(112̄0)-oriented Zn₃Al₂Te₆ surface [R3]; r2SCAN+rVV10; γ_surf 0.48 J/m2
(104)-oriented DyIr₂Si₂ surface [I4/mmm]; DFT (r2SCAN); γ_surf 1.93 J/m2
(102)-oriented Hf₂Zn surface [I4/mmm]; DFT (r2SCAN); γ_surf 2.02 J/m2
CsPrP₄O₁₂ [P2₁/c]; r2SCAN0; electronic dielectric constant 2.49
(112̄6)-oriented Sb₂AsTe surface [R3̄m]; r2SCAN+rVV10; γ_surf 0.34 J/m2
Ag₂AlBSe₄ [I4̄]; AMSET without the carriers' screening of phonons (r2SCAN's bands fitted to HSE06's, with spin-orbit coupling); n-type Seebeck coefficient S (10¹⁹ cm⁻³, 900 K, AMSET) -218 uV/K; 1/τ_POP (electrons, pure crystal, 900 K) 95.5 per ps
ordered Hf₀.₅Zr₁.₅C [P3̄m1]; DFT (r2SCAN); cell volume per atom 17.1 A^3/atom
garnet-type La₃Sc₂Ga₃O₁₂; DFT (r2SCAN); calculated electronic band gap 3.94 eV